First-principles data

Calculations on interstitial cobalt (Coᵢ) in tetragonal TiPbO₃ [P4mm] with DD-RSH-CAM (remark: a lower state may be missing; this method missed its lab check on levels) yield a zero-phonon line for hole capture in charge state +1 of 2.79 eV, a lattice relaxation energy for hole capture by the +1 charge state of 1.01 eV, a mean energy of the phonons coupled to hole capture by a centre of charge +1 of 79 meV, a Huang–Rhys factor S (lower bound, hole capture, q = +1) of 12.8, a classical energy barrier for hole capture by multiphonon emission at charge +1 of 0.78 eV and a luminescence peak if a centre of charge +1 captures a hole radiatively of 1.78 eV.
With transition-state theory on rev-vdW-DF2//r²SCAN+rVV10, we obtain for the reaction Mo(cht)(CO)3 → C10H7MoO3* + H* (by C-H scission, with the H going to the surface's N; Mo(cht)(CO)3 = tricarbonyl(cycloheptatriene)molybdenum) on TiN(100) (clean surface) (A = 1.16 nm², P = 10 Pa) (remark: this method missed its lab check on sticking probabilities; the adsorbed molecule has a nearly broken bond; with estimated vibrations) a log k (base 10, k in s⁻¹) for the surface reaction from the adsorbed state at 250 °C of -4.4.